Crystal & Symmetry & Theory & Remark & Highest zone-center phonon [cm⁻¹] \\
\hline
cubic BeF2 & I-43m & r2SCAN+rVV10 & without LO-TO splitting & 921 \\